Relaxed structures from a DFT study of randomly placed Zn atoms on Co sites in CoSi2 (Fm-3m); 2.9 per 100 lattice sites, or 9% of the Co sites

They can include metastable forms, forms that only their symmetry keeps from distorting, and reference structures, such as a clean host or a free molecule. Many lattices were held, and may come from another functional. Learned potentials proposed many of the starting structures, and made any amorphous part.

A periodic cell (63 Co, 138 Si and 6 Zn atoms), relaxed in PBEsol with the lattice free:
207
Lattice="5.357 -8.0301 8.0301 -10.6774 -8.0109 -2.6822 7.9998 -8.0189 -10.6717" pbc="T T T"
Si -1.434 -14.625 -12.029
Co -2.689 -13.355 -10.662
Co 2.657 -13.365 -10.673
Co 5.328 -10.695 -10.665
Co 8 -8.023 -10.66
Zn -0.034 -16.035 -10.64
Si -4.036 -14.703 -9.331
Si 3.956 -14.621 -9.271
Si -1.344 -12.001 -9.326
Si 1.319 -11.989 -9.321
Si 3.996 -11.998 -9.305
Si 6.666 -12.006 -9.31
Si 6.638 -9.357 -9.315
Si 3.984 -9.339 -9.329
Si -1.433 -17.458 -9.24
Si 1.374 -17.423 -9.249
Si -1.44 -14.601 -9.241
Si 1.37 -14.612 -9.247
Co -0.002 -18.719 -7.994
Co -2.673 -16.035 -7.998
Co 2.669 -16.023 -7.995
Co -5.344 -13.363 -8.014
Co -0.012 -13.353 -7.998
Co 5.339 -13.369 -7.988
Co -2.675 -10.683 -8.008
Co 2.663 -10.683 -7.993
Co 7.999 -10.692 -7.983
Co 5.323 -8.02 -7.995
Si 3.93 -17.41 -6.695
Si -4.013 -14.688 -6.675
Si 3.933 -14.619 -6.692
Si 6.74 -14.627 -6.698
Si 9.314 -12.052 -6.653
Si -6.671 -12.042 -6.698
Si -3.997 -12.036 -6.684
Si -1.346 -12.012 -6.667
Si 1.336 -12.023 -6.658
Si 3.992 -11.992 -6.652
Si -1.319 -9.366 -6.68
Si 3.998 -9.356 -6.658
Si -3.986 -9.348 -6.696
Si 1.33 -9.345 -6.666
Si 6.635 -9.343 -6.654
Si 3.989 -6.672 -6.667
Si 1.244 -19.967 -6.563
Si 4.071 -19.972 -6.58
Si -1.35 -17.366 -6.639
Si 1.31 -17.352 -6.631
Si -1.339 -14.701 -6.642
Si 1.301 -14.676 -6.632
Si 6.665 -12.01 -6.643
Co -5.34 -10.691 -5.36
Co -2.662 -8.018 -5.35
Co 2.669 -18.709 -5.316
Co -0.004 -16.033 -5.324
Zn 5.34 -16.033 -5.29
Co -2.671 -13.36 -5.343
Co 2.672 -13.36 -5.317
Co 8.002 -13.37 -5.309
Co 0.008 -10.697 -5.342
Co 5.335 -10.691 -5.32
Co 2.673 -8.02 -5.336
Si -4.054 -6.76 -4.111
Si -1.237 -6.767 -4.109
Si 1.331 -20.048 -3.952
Si 6.659 -20.044 -3.973
Si -1.33 -17.386 -3.993
Si 1.306 -17.364 -3.977
Si 9.369 -17.355 -3.969
Si -3.992 -14.713 -4.023
Si -1.342 -14.689 -4.004
Si 1.321 -14.705 -3.985
Si 9.341 -14.693 -3.973
Si -6.658 -12.059 -4.024
Si -3.999 -12.034 -4.027
Si -1.32 -12.045 -4.014
Si 1.332 -12.018 -3.997
Si 4.01 -12.013 -3.983
Si 6.663 -12 -3.98
Si 9.32 -12.037 -3.966
Si -6.597 -9.445 -3.971
Si -3.971 -9.388 -4.044
Si -1.323 -9.379 -4.038
Si 1.356 -9.373 -4.01
Si 6.674 -9.364 -3.983
Si 4.001 -9.345 -3.998
Si 1.365 -6.684 -4.018
Si 4.019 -6.701 -4.002
Si 1.368 -4.043 -4.015
Si 3.992 -20.043 -3.948
Si 3.928 -17.45 -3.893
Si 6.756 -17.441 -3.891
Si 11.928 -14.776 -3.888
Si 3.922 -14.608 -3.9
Si 6.752 -14.625 -3.89
Co 0.004 -18.714 -2.652
Co -2.662 -16.04 -2.679
Co 2.677 -16.039 -2.654
Co -5.328 -13.371 -2.688
Co 0.007 -13.366 -2.668
Co -8.008 -10.685 -2.683
Co -2.657 -10.699 -2.68
Co 2.68 -10.691 -2.666
Co -5.348 -8.022 -2.676
Co 0.015 -8.024 -2.683
Co 5.343 -8.026 -2.665
Co 2.682 -5.354 -2.676
Zn -2.66 -5.332 -2.691
Co 5.346 -18.708 -2.643
Co 8.014 -16.037 -2.64
Co 5.345 -13.367 -2.647
Co 10.68 -13.369 -2.631
Co 8.006 -10.697 -2.643
Si -1.33 -17.371 -1.36
Si -3.995 -14.707 -1.39
Si -1.317 -14.718 -1.365
Si -6.666 -12.055 -1.371
Si -3.991 -12.06 -1.371
Si -4.048 -9.451 -1.425
Si -1.225 -9.464 -1.43
Si -9.424 -9.435 -1.387
Si -6.636 -9.428 -1.385
Si -1.162 -6.678 -1.356
Si -6.659 -6.616 -1.378
Si 1.332 -20.037 -1.307
Si 1.352 -17.388 -1.322
Si 4.008 -17.365 -1.288
Si 6.689 -17.377 -1.28
Si 1.34 -14.695 -1.335
Si 4.023 -14.714 -1.299
Si 6.678 -14.694 -1.288
Si 9.347 -14.71 -1.293
Si 11.985 -14.703 -1.271
Si -1.319 -12.052 -1.348
Si 1.357 -12.04 -1.339
Si 4.009 -12.019 -1.331
Si 6.687 -12.041 -1.311
Si 9.337 -12.025 -1.304
Si 1.375 -9.361 -1.339
Si 4.026 -9.371 -1.332
Si 6.673 -9.354 -1.331
Si -4.121 -6.674 -1.346
Si 1.399 -6.701 -1.337
Si 4.018 -6.694 -1.341
Si 1.365 -4.037 -1.345
Si -4.077 -3.911 -1.26
Si -1.253 -3.925 -1.256
Si 1.261 -1.429 -1.283
Co 0.015 -16.045 -0.002
Co 5.356 -16.043 0.024
Co -2.655 -13.37 0.002
Co 2.686 -13.368 0
Co 8.02 -13.37 0.028
Co -5.334 -10.687 0.005
Co 0.019 -10.695 -0.006
Co 5.351 -10.699 0.004
Zn -2.639 -8.024 -0.024
Co 2.687 -8.032 0.003
Co 0.011 -5.348 -0.003
Si -1.224 -17.48 1.239
Si -3.995 -14.712 1.182
Si -1.224 -14.636 1.245
Si -6.755 -11.973 1.25
Si 1.385 -14.715 1.312
Si 4.021 -14.7 1.323
Si -3.913 -11.962 1.256
Si -1.293 -12.032 1.329
Si 1.36 -12.033 1.31
Si 4.029 -12.042 1.318
Si 6.684 -12.033 1.339
Si 1.379 -9.365 1.334
Si 4.017 -9.367 1.327
Si 6.693 -9.379 1.315
Si 1.369 -6.694 1.33
Si 4.022 -6.7 1.31
Si 1.339 -4.032 1.346
Si 6.702 -14.72 1.358
Si 9.363 -12.052 1.358
Si -4.048 -9.392 1.387
Si -1.227 -9.429 1.388
Si -1.245 -6.603 1.408
Zn -2.643 -16.068 2.647
Zn -5.343 -13.357 2.671
Co 0.018 -13.376 2.678
Co 5.36 -13.376 2.679
Co -2.658 -10.676 2.676
Co 2.687 -10.707 2.676
Co 8.026 -10.706 2.676
Co 0.005 -8.018 2.675
Co 5.351 -8.032 2.673
Co 2.677 -5.352 2.668
Si 4.104 -11.965 3.925
Si 1.28 -11.949 3.929
Si 6.612 -9.465 3.92
Si 3.929 -6.761 3.923
Si -1.319 -12.027 4.015
Si -1.247 -9.412 3.975
Si 4.003 -9.368 4.011
Si 1.368 -9.336 4.013
Si 1.345 -6.683 4.02
Si -3.997 -14.72 4.122
Si -1.261 -14.645 4.057
Co -2.668 -13.374 5.349
Co 5.355 -10.707 5.349
Co 0.02 -10.69 5.357
Co 2.692 -8.013 5.355
Si 3.997 -9.364 6.693

A periodic cell (63 Co, 138 Si and 6 Zn atoms), relaxed in PBEsol with the lattice free:
207
Lattice="8.0221 8.0346 -5.3424 -10.6803 8.0155 -2.676 0.0069 8.0058 13.3232" pbc="T T T"
Si -1.265 14.809 -6.762
Co 0.011 10.699 -5.343
Zn -2.643 13.384 -5.348
Si 6.601 6.791 -4.104
Si 3.987 6.723 -4.024
Si -1.299 9.335 -4.004
Si -3.917 9.384 -4.049
Si 1.35 9.367 -3.973
Si 4.012 9.385 -3.99
Si 6.684 9.406 -4.001
Si -3.995 11.926 -3.997
Si -6.761 11.992 -4.047
Si 1.375 12.037 -3.983
Si 4.026 12.041 -3.973
Si 1.376 14.715 -3.978
Si -3.99 14.879 -4.016
Si -1.225 11.958 -3.919
Si -1.224 14.796 -3.926
Co 2.674 5.362 -2.663
Co 0.003 8.026 -2.668
Co 5.346 8.043 -2.671
Co -8.009 10.701 -2.662
Co -2.663 10.698 -2.668
Co 2.683 10.711 -2.666
Zn -5.341 13.402 -2.664
Co 0.015 13.375 -2.671
Co -2.648 16.059 -2.681
Zn -5.331 8.018 -2.646
Si 3.914 6.796 -1.416
Si -3.997 17.414 -1.359
Si -3.928 4.048 -1.264
Si -1.318 4.011 -1.324
Si 1.311 4.023 -1.308
Si -1.308 6.686 -1.337
Si 1.311 6.696 -1.324
Si -9.373 9.38 -1.329
Si -1.3 9.357 -1.322
Si 1.345 9.372 -1.34
Si 4.007 9.401 -1.33
Si 6.69 9.425 -1.343
Si -6.746 11.985 -1.255
Si -1.293 12.038 -1.313
Si 1.35 12.038 -1.327
Si 4.022 12.053 -1.341
Si -1.3 14.713 -1.319
Si 1.363 14.712 -1.34
Si -3.899 14.796 -1.263
Si -1.305 17.388 -1.349
Si -6.724 6.617 -1.247
Si -3.911 6.625 -1.242
Si -6.75 9.422 -1.245
Si -3.91 9.411 -1.243
Si -3.924 11.99 -1.244
Co -0.004 0.004 0
Co -2.668 2.673 0.004
Co -5.326 5.341 0.002
Co -0.002 5.354 0.008
Co -8.007 8.018 -0.001
Co -2.656 8.023 0.007
Co 2.669 8.036 -0.005
Co -5.331 10.697 -0.005
Co 0.014 10.7 -0.002
Co 5.352 10.717 -0.011
Co -2.654 13.375 -0.009
Co 2.682 13.376 -0.014
Co -5.329 16.042 -0.034
Co 0.018 16.043 -0.017
Co -2.654 18.716 -0.031
Si -1.336 4.022 1.336
Si 1.307 4.029 1.349
Si -1.336 6.685 1.344
Si 1.315 6.696 1.324
Si -9.345 9.387 1.329
Si -1.316 9.359 1.33
Si 1.329 9.363 1.324
Si 4.017 9.394 1.303
Si -9.339 12.035 1.324
Si -6.677 12.029 1.35
Si -3.985 12.028 1.35
Si -1.327 12.028 1.334
Si 1.353 12.035 1.31
Si 4.011 12.044 1.315
Si 6.696 12.045 1.311
Si -6.658 14.702 1.309
Si -4.002 14.704 1.318
Si -1.306 14.704 1.318
Si 1.342 14.698 1.315
Si 4.024 14.702 1.303
Si -3.981 17.376 1.274
Si -1.325 17.373 1.301
Si 1.357 17.366 1.283
Si -1.323 20.035 1.294
Si -3.987 6.685 1.361
Si 3.912 6.785 1.408
Si -6.662 9.355 1.358
Si -3.999 9.355 1.362
Co 2.677 10.697 2.64
Co 0.015 13.359 2.642
Co 5.354 13.371 2.639
Co -2.654 16.032 2.641
Co 2.687 16.03 2.637
Co 0.019 18.701 2.635
Co -2.659 21.383 2.625
Co -0.004 2.689 2.673
Co -2.667 5.349 2.673
Co 2.674 5.361 2.665
Co -5.331 8.015 2.666
Co 0.002 8.02 2.661
Co -8.009 10.689 2.656
Co -2.655 10.686 2.659
Co -5.332 13.362 2.654
Si -6.664 17.367 3.814
Si 4.007 9.358 3.936
Si 4.022 12.028 3.938
Si -6.761 14.594 3.9
Si -3.894 14.603 3.89
Si 1.276 17.283 3.892
Si -3.906 17.444 3.875
Si -1.338 20.044 3.939
Si -3.974 20.066 3.933
Si -1.34 4.024 4.003
Si -4.006 6.676 4.005
Si -1.326 6.684 3.989
Si 1.323 6.68 3.991
Si -6.678 9.341 3.991
Si -3.99 9.343 3.987
Si -1.34 9.347 3.988
Si 1.346 9.356 3.95
Si -9.355 12.012 3.978
Si -6.665 11.989 3.981
Si -4 11.993 3.985
Si -1.315 12.018 3.972
Si 1.338 12.019 3.958
Si 6.688 12.036 3.961
Si -1.3 14.688 3.978
Si 1.358 14.673 3.965
Si 4.017 14.68 3.973
Si 6.684 14.701 3.966
Si -1.312 17.359 3.964
Co -0.002 5.344 5.323
Co -2.665 8.005 5.318
Co 2.67 8.015 5.317
Co -5.332 10.674 5.314
Co 0.005 10.682 5.31
Co 5.352 10.691 5.3
Co -8.012 13.343 5.307
Co -2.653 13.351 5.307
Co 2.683 13.355 5.307
Zn -5.32 16.005 5.286
Co 0.023 16.028 5.306
Co 5.35 16.043 5.306
Co -2.659 18.699 5.3
Zn 2.69 18.686 5.303
Co 0.018 21.377 5.317
Si -4.041 19.994 6.546
Si 1.316 6.649 6.65
Si -4.009 9.33 6.63
Si -1.35 9.342 6.639
Si 1.24 9.269 6.57
Si -6.677 11.983 6.623
Si -3.997 11.989 6.62
Si -1.344 12.01 6.65
Si 1.264 12.096 6.55
Si 4.091 12.113 6.555
Si -9.369 14.664 6.635
Si -1.293 14.679 6.638
Si 4.014 14.706 6.629
Si 6.688 14.712 6.614
Si -1.312 17.338 6.641
Si -1.257 19.951 6.56
Si -1.344 6.672 6.655
Si -6.746 14.59 6.687
Si -3.913 14.601 6.697
Si 1.354 14.693 6.651
Si 1.278 17.288 6.721
Si 4.104 17.3 6.731
Si -3.91 17.404 6.688
Si 1.314 20.089 6.727
Si -6.667 17.355 6.75
Co 0.002 8.009 7.982
Co -2.667 10.672 7.978
Zn 2.658 10.692 7.972
Co 0.023 13.347 7.982
Co -5.335 13.352 7.985
Co 5.351 13.365 7.979
Co -7.998 16.024 7.978
Co -2.654 16.016 7.978
Co 2.683 16.045 7.978
Co -5.329 18.702 7.982
Si -3.927 9.254 9.227
Si -6.742 12.049 9.239
Si -3.928 12.056 9.248
Si -1.336 9.343 9.321
Si -1.327 12.012 9.311
Si -6.738 14.632 9.272
Si -3.919 14.629 9.27
Si -9.369 14.68 9.291
Si -1.297 14.683 9.325
Si 1.346 14.72 9.314
Si -6.745 17.409 9.297
Si 1.246 9.263 9.394
Si 1.262 12.106 9.408
Si 4.058 12.118 9.366
Co 0.008 10.684 10.653
Co -2.665 13.348 10.657
Si -1.319 9.348 11.981
Si 1.319 9.353 12.015

A periodic cell (63 Co, 138 Si and 6 Zn atoms), relaxed in PBEsol with the lattice free:
207
Lattice="10.6738 -2.6689 8.014 2.675 13.3551 -0.0051 -5.3442 2.6648 13.3651" pbc="T T T"
Si 1.263 1.431 1.243
Si 3.92 11.935 1.246
Si 1.334 4.03 1.32
Si 1.33 6.684 1.327
Si 1.339 9.332 1.343
Zn 2.656 0.017 2.666
Co 0.003 2.675 2.664
Co 2.664 5.347 2.655
Co 2.67 10.684 2.667
Si -1.359 1.345 3.991
Si 1.332 4.04 3.981
Si 3.999 4.032 3.995
Si 6.648 6.646 3.976
Si 1.325 6.674 3.997
Si 3.988 6.673 3.975
Si 1.318 9.346 4.002
Si 3.97 9.317 3.977
Si 6.583 9.254 4.029
Si 1.31 12.012 4.011
Si 1.245 1.425 4.067
Si 4.089 1.438 4.084
Si 3.908 11.943 4.073
Si 6.674 12.028 4.12
Co 5.343 -0.002 5.347
Co 2.666 2.673 5.339
Co -0.005 5.343 5.342
Co 5.336 5.34 5.336
Co 2.658 8.007 5.334
Co 8.01 8.016 5.343
Co -0.008 10.676 5.34
Co 5.342 10.68 5.344
Co 2.671 13.36 5.338
Si 6.759 -1.249 6.639
Si -1.415 1.258 6.606
Si 1.407 1.272 6.625
Si -1.412 4.093 6.6
Si 1.407 4.09 6.596
Si 3.914 6.591 6.583
Si 6.748 6.573 6.602
Si 6.672 9.343 6.58
Si 3.9 9.406 6.598
Si 9.353 1.337 6.679
Si 4.025 1.363 6.704
Si 6.69 1.365 6.686
Si 4.027 3.994 6.679
Si 6.681 3.985 6.675
Si 9.347 4.001 6.681
Si 9.371 6.645 6.705
Si -1.344 6.692 6.676
Si 1.303 6.702 6.676
Si 1.3 9.34 6.674
Si 9.438 9.276 6.656
Si 1.326 11.994 6.67
Si 3.977 12.022 6.7
Si 6.612 12.107 6.655
Co 2.665 0.009 8.027
Co 8.01 0.005 8.022
Zn -0.001 2.685 8.01
Co 5.345 2.674 8.02
Co 10.673 2.677 8.011
Co 2.667 5.344 8.012
Co 8.007 5.34 8.018
Co -0.015 8.012 8.016
Zn 5.318 7.98 8.016
Co 10.683 8.007 8.025
Co 2.664 10.671 8.011
Zn 8.027 10.696 8.044
Co 0.007 13.348 8.008
Si 9.343 1.353 9.346
Si 1.325 11.992 9.345
Si 3.982 12.016 9.343
Si 9.343 -1.338 9.352
Si -1.405 1.261 9.407
Si 1.402 1.277 9.428
Si 4.027 1.364 9.368
Si 6.681 1.359 9.363
Si 4.025 3.992 9.357
Si 6.679 3.989 9.362
Si 9.345 3.998 9.352
Si -1.409 4.085 9.417
Si 1.41 4.088 9.432
Si 3.917 6.591 9.445
Si 6.749 6.574 9.439
Si 9.364 6.648 9.362
Si -1.343 6.697 9.356
Si 1.306 6.697 9.351
Si -1.345 9.341 9.357
Si 1.303 9.341 9.352
Si 9.432 9.259 9.449
Si 3.904 9.411 9.427
Si 12.014 9.358 9.353
Si -1.315 12.013 9.351
Si 6.602 12.117 9.44
Si 6.755 -1.235 9.451
Si 6.671 9.328 9.494
Co 5.339 0.008 10.701
Co -2.666 2.672 10.675
Co 2.666 2.678 10.691
Co 8.013 2.675 10.692
Co -0.003 5.341 10.684
Co 5.337 5.342 10.696
Co 10.677 5.334 10.688
Co -2.671 8.005 10.69
Co 2.664 8.007 10.689
Co 8.007 8 10.693
Co -0.007 10.674 10.686
Co 5.341 10.678 10.678
Co 10.67 10.687 10.689
Co 2.668 13.358 10.671
Si -1.34 1.333 11.993
Si 1.335 1.341 12.015
Si 6.674 1.348 12.029
Si 9.336 1.338 12.002
Si 4.007 1.35 12.029
Si -3.998 4.004 12.002
Si -1.335 4.014 12.015
Si 1.337 4.019 12.04
Si 4.006 4.009 12.036
Si 6.674 4.001 12.026
Si 9.338 4.013 12.023
Si -1.339 6.676 12.018
Si 1.329 6.675 12.028
Si 9.339 6.664 12.033
Si -1.342 9.344 12.02
Si 1.318 9.333 12.014
Si 4.003 9.333 12.022
Si -1.341 12 12.016
Si 1.332 12.008 11.983
Si 3.996 12.018 11.978
Si 6.679 12.021 12.025
Si -1.326 14.689 11.991
Si 3.998 6.668 12.05
Si 6.671 6.666 12.056
Si 6.668 9.34 12.05
Si 9.337 9.348 12.05
Si 9.339 12.022 12.053
Co -0.008 8.002 13.349
Co 2.666 10.672 13.35
Co -0.005 13.344 13.348
Co 8.005 0.006 13.367
Co -5.332 2.669 13.364
Co -0.005 2.675 13.36
Co 5.339 2.678 13.359
Co -2.671 5.343 13.357
Co 2.668 5.343 13.366
Co 8.005 5.338 13.362
Co 5.337 8.005 13.371
Co -2.68 10.67 13.355
Co 8.002 10.681 13.37
Co 5.34 13.356 13.355
Si 4.016 11.998 14.533
Si 1.323 14.695 14.534
Si 1.427 1.436 14.613
Si -1.263 4.106 14.617
Si 3.918 9.244 14.619
Si 6.755 9.258 14.626
Si 1.232 11.909 14.592
Si 6.756 12.096 14.626
Si 6.655 1.34 14.694
Si 4.027 1.361 14.693
Si 1.355 4.036 14.701
Si 4.011 4.01 14.694
Si 6.672 4.004 14.696
Si 4.005 6.646 14.706
Si 6.67 6.644 14.704
Si -1.34 6.702 14.692
Si 1.329 6.673 14.692
Si 9.332 6.677 14.695
Si -1.35 9.331 14.678
Si 1.308 9.308 14.681
Si 9.357 9.336 14.702
Si -1.371 11.99 14.679
Si 9.344 12.023 14.695
Co 5.33 0.002 16.038
Co 2.672 2.676 16.032
Co 8.004 2.673 16.03
Co -0.006 5.344 16.036
Co 5.343 5.33 16.036
Co 2.666 8.002 16.034
Co 8.001 8.008 16.036
Co -0.012 10.669 16.016
Zn 5.35 10.658 16.035
Zn 2.67 13.348 16.005
Si 6.657 1.344 17.363
Si 1.424 1.425 17.423
Si 4.027 1.361 17.376
Si 1.358 4.032 17.372
Si 4.012 4.01 17.375
Si 6.67 4 17.371
Si 4.005 6.641 17.371
Si 6.67 6.649 17.376
Si 1.334 6.668 17.371
Si 3.929 9.237 17.449
Si 9.347 12.013 17.36
Si 6.766 12.096 17.447
Si 6.754 9.25 17.461
Si 4.009 12.014 17.487
Co 5.342 2.676 18.71
Co 2.674 5.337 18.71
Co 5.338 8.001 18.708
Co 8.005 10.678 18.7
Co 5.338 13.354 18.711
Si 4.029 1.345 20.046
Si 6.669 4.015 20.038
Si 6.669 6.661 20.041
Si 6.676 9.34 20.061
Si 6.699 12.011 20.068
